First-principles data

We ran HSE03 on a two-dimensional (2D) nanosheet of S2Se2TiZr (remark: doubtful: it includes the strain energy of another functional's geometry) and found that its ΔE_mix vs. isostructural 2D TiSSe and 2D ZrSSe is 22.99 meV/atom.